Crystal & Space group & Case & Theory & Remark & Result \\
\hline
cubic Cu & Fm-3m, #225 & Ru–Ru solute pair (both atoms on Cu lattice sites), 2.42 Å pair in a 108-site cell, parent sites 2.53 Å apart, 4 host atoms common to both first shells & RPBE on rescaled r²SCAN geometries & the same calculation in r2SCAN missed its lab check on indium's pairs in Cu and Ag; the interaction reaches far, so further shells and periodic images may matter & binding energy (positive if they attract) 0.298 eV \\
single Ca atom on free-standing ML 1H-MoS2 with a pair of nearest-neighbour vacant S columns & - & - & RPBE on r²SCAN+rVV10 geometries & the same calculation in r2SCAN+rVV10 missed its lab check; a lower state that displaces an atom of the sheet isn't counted & binding energy (at its deepest site, against the free atom, positive if bound) 3.33 eV; energy relative to an adatom on the pristine sheet (at its deepest site) -2.58 eV \\
one Ru atom on free-standing monolayer 1H-MoSe2 with two Se vacancies, one in each face and as close as they can be & - & - & HSE06+rVV10 on r²SCAN+rVV10 geometries & the same calculation in r2SCAN+rVV10 missed its lab check & binding energy (at its deepest site, against the free atom, positive if bound) 4.50 eV; energy relative to the free atom (at the transition state for passing through) -3.15 eV; energy relative to an adatom on the pristine sheet (at its deepest site) -2.33 eV; energy relative to an adatom on the pristine sheet (at the transition state for passing through) -0.97 eV \\
hexagonal Ru & P63/mmc, #194 & H–H interstitial–interstitial complex, 96-atom host supercell, solutes separated by 2.71 Å, 2 host atoms adjacent to both, 6 ruthenium atoms around each hydrogen & RPBE on rescaled r²SCAN geometries & not checked against measurements & binding energy (positive if they attract) 0.000 eV \\
one Ru atom on free-standing monolayer h-BN with a four-atom hole (one N and its three neighbours) whose 6 rim atoms each carry one H & - & - & r²SCAN+rVV10 & this method missed its lab check; a lower state that displaces an atom of the sheet isn't counted & binding energy (at its deepest site, against the free atom, positive if bound) 0.88 eV; energy relative to bulk Ru (at its deepest site) 5.79 eV; energy relative to an adatom on the pristine sheet (at its deepest site) 0.01 eV \\
one Ir atom on free-standing monolayer 1H-MoTe2 with O in place of one Te of the upper face & - & - & HSE06+rVV10 on r²SCAN+rVV10 geometries & the same calculation in r2SCAN+rVV10 missed its lab check & binding energy (at its deepest site, against the free atom, positive if bound) 5.17 eV; energy relative to an adatom on the pristine sheet (at its deepest site) -1.81 eV \\
one Ru atom on free-standing pristine monolayer 1H-WSe2, at 6% biaxial tension & - & - & rev-vdW-DF2 on r²SCAN+rVV10 geometries & the same calculation in r2SCAN+rVV10 missed its lab check & binding energy (at its deepest site, against the free atom, positive if bound) 4.25 eV; energy relative to the free atom (at the transition state for passing through) -2.81 eV \\
one Ag atom on free-standing pristine monolayer h-BN, at 4% biaxial tension & - & - & r²SCAN+rVV10 & this method missed its lab check & binding energy (at its deepest site, against the free atom, positive if bound) 0.32 eV; energy relative to the free atom (at the transition state for passing through) 7.22 eV; energy relative to bulk Ag (at its deepest site) 2.85 eV; energy relative to bulk Ag (at the transition state for passing through) 10.38 eV \\
one Fe atom on free-standing pristine monolayer 1H-WSe2 & - & - & r²SCAN+rVV10 & this method missed its lab check & binding energy (at its deepest site, against the free atom, positive if bound) 1.29 eV; energy relative to bulk Fe (at its deepest site) 3.60 eV \\
one Ga atom on free-standing graphene with a six-atom hole (one ring) & - & - & HSE06+rVV10 on r²SCAN+rVV10 geometries & the same calculation in r2SCAN+rVV10 missed its lab check & binding energy (at its deepest site, against the free atom, positive if bound) 5.54 eV; energy relative to an adatom on the pristine sheet (at its deepest site) -4.54 eV \\
one Sr atom on free-standing graphene with a divacancy whose 4 rim atoms each carry one H & - & - & r²SCAN+rVV10 & this method missed its lab check & binding energy (at its deepest site, against the free atom, positive if bound) 1.64 eV; energy relative to the free atom (at the transition state for passing through) 1.92 eV; energy relative to bulk Sr (at its deepest site) 0.34 eV; energy relative to bulk Sr (at the transition state for passing through) 3.90 eV; energy relative to an adatom on the pristine sheet (at its deepest site) -0.39 eV; energy relative to an adatom on the pristine sheet (at the transition state for passing through) 3.17 eV \\
tetragonal CuAl2 & I4/mcm, #140 & Ti_Al + O_i defect complex, θ phase structure, 96-site supercell, 3.96 Å apart, sharing no host neighbours, O beside 4 Al & RPBE on rescaled r²SCAN geometries & not checked against measurements; the interaction reaches far, so further shells and periodic images may matter & binding energy (positive if they attract) -0.155 eV \\
single sodium adatom on suspended monolayer GaSe without defects & - & - & rev-vdW-DF2 on r²SCAN+rVV10 geometries & the same calculation in r2SCAN+rVV10 missed its lab check; may not be converged & binding energy (at its deepest site, against the free atom, positive if bound) 0.83 eV; energy relative to the free atom (at the transition state for passing through) 0.95 eV \\
cubic Al & Fm-3m, #225 & Cu-S complex (substitutional Cu and off-center substitutional S on two Al sites), separated by 3.86 Å, their lattice sites by 3.99 Å, 2 host atoms adjacent to both, 3 Al around S, 108-site supercell & r2SCAN & this method missed its lab check on indium's pairs in Cu and Ag; may include binding to the vacancy beside S; may not be converged with the k-mesh & binding energy (positive if they attract) -0.001 eV \\
one Rh adatom on unsupported graphene with a four-atom hole (a C and its three first neighbours) whose 6 dangling bonds are each passivated by one H & - & - & rev-vdW-DF2 on r²SCAN+rVV10 geometries & the same calculation in r2SCAN+rVV10 missed its lab check; a lower state that displaces an atom of the sheet isn't counted & binding energy (at its deepest site, against the free atom, positive if bound) 3.39 eV; energy relative to an adatom on the pristine sheet (at its deepest site) -1.61 eV \\
single gold adatom on suspended monolayer InSe without defects & - & - & rev-vdW-DF2 on r²SCAN+rVV10 geometries & the same calculation in r2SCAN+rVV10 missed its lab check & binding energy (at its deepest site, against the free atom, positive if bound) 1.98 eV \\
one Ir adatom on free-standing monolayer h-BN with a four-atom hole (one N and its three neighbours) whose 6 rim atoms are replaced by O & - & - & HSE06+rVV10 on r²SCAN+rVV10 geometries & the same calculation in r2SCAN+rVV10 missed its lab check & binding energy (at its deepest site, against the free atom, positive if bound) 0.56 eV; energy relative to the free atom (at the transition state for passing through) 0.33 eV; energy relative to an adatom on the pristine sheet (at its deepest site) 0.34 eV; energy relative to an adatom on the pristine sheet (at the transition state for passing through) 1.23 eV \\
one Li atom on free-standing monolayer 1H-MoS2 with a vacancy of one Mo and three of its S neighbours (cut from the upper face) & - & - & r²SCAN+rVV10 & this method missed its lab check & binding energy (at its deepest site, against the free atom, positive if bound) 2.83 eV; energy relative to the free atom (at the transition state for passing through) -2.53 eV; energy relative to bulk Li (at its deepest site) -1.20 eV; energy relative to bulk Li (at the transition state for passing through) -0.91 eV; energy relative to an adatom on the pristine sheet (at its deepest site) -0.92 eV; energy relative to an adatom on the pristine sheet (at the transition state for passing through) -0.62 eV \\
isolated Cu atom on suspended pristine single-layer h-BN & - & - & HSE06+rVV10 on r²SCAN+rVV10 geometries & the same calculation in r2SCAN+rVV10 missed its lab check & binding energy (at its deepest site, against the free atom, positive if bound) 0.26 eV; energy relative to the free atom (at the transition state for passing through) 6.70 eV \\
one Cs atom on free-standing monolayer 1H-WSe2 with one W vacancy & - & - & r²SCAN+rVV10 & this method missed its lab check & binding energy (at its deepest site, against the free atom, positive if bound) 3.15 eV; energy relative to the free atom (at the transition state for passing through) 1.93 eV; energy relative to bulk Cs (at its deepest site) -2.37 eV; energy relative to bulk Cs (at the transition state for passing through) 2.71 eV; energy relative to an adatom on the pristine sheet (at its deepest site) -1.69 eV; energy relative to an adatom on the pristine sheet (at the transition state for passing through) 3.40 eV \\
Li single atom on freestanding graphene with a V_6 hole (one C6 ring removed) edged by 6 substitutional O atoms & - & - & RPBE on r²SCAN+rVV10 geometries & the same calculation in r2SCAN+rVV10 missed its lab check & binding energy (at its deepest site, against the free atom, positive if bound) 1.58 eV; energy relative to an adatom on the pristine sheet (at its deepest site) -0.55 eV \\
single K atom on freestanding pristine monolayer 1T-PtSe2 & - & - & HSE06+rVV10 on r²SCAN+rVV10 geometries & the same calculation in r2SCAN+rVV10 missed its lab check & binding energy (at its deepest site, against the free atom, positive if bound) 1.93 eV \\
one Ti atom on free-standing monolayer h-BN with a 21.8° tilt boundary of pentagons and heptagons, with B-B bonds & - & - & RPBE on r²SCAN+rVV10 geometries & the same calculation in r2SCAN+rVV10 missed its lab check & binding energy (at its deepest site, against the free atom, positive if bound) 0.94 eV; energy relative to the free atom (at the transition state for passing through) 1.02 eV; energy relative to an adatom on the pristine sheet (at its deepest site) -0.57 eV; energy relative to an adatom on the pristine sheet (at the transition state for passing through) 1.39 eV \\
Ti on free-standing pristine 1L 1H-MoS2 under +4% biaxial strain (tensile) & - & - & RPBE on r²SCAN+rVV10 geometries & the same calculation in r2SCAN+rVV10 missed its lab check; may not be converged & binding energy (at its deepest site, against the free atom, positive if bound) 2.28 eV; energy relative to the free atom (at the transition state for passing through) -1.43 eV \\